According to DFT-LDA, Ca3MgZn2N2As2 (Pm) (remark: doubtful: it includes the strain energy of another functional's geometry) has a heat of formation of -0.88 eV per atom.